First-principles data

1. cubic SiC (3C, F-43m) doped with 7.6×10²⁰ cm⁻³ N (1.56% of the C sites), regularly spaced neutral dopants, constrained to the pristine r2SCAN cell, no SO coupling: HSE06 on r2SCAN geometries (remark: not checked against measurements) VBM energy of the doped crystal relative to the pristine VBM, after alignment at the host cores -0.029 eV, remaining spectral weight at the top of the valence band 97 %, N character of the VBM 0.4 %, doping-induced conduction band edge shift (aligned at the host cores) -0.067 eV, spectral weight retained by the conduction band edge 99 %, N-projected weight of the conduction-band edge 0.9 %